{"formula": "CdIn2GeP4", "sg": "I-4", "case": "(100) surface", "xc": "r²SCAN+rVV10", "surface energy γ [J/m^2]": 1.03}